Crystal & Symmetry & Case & Method & Computed smallest direct gap [eV] \\
\hline
C$_3$H$_9$ClSi & P2$_1$/m, #11 & external pressure of 1 GPa & HSE06+D3 & 7.487 \\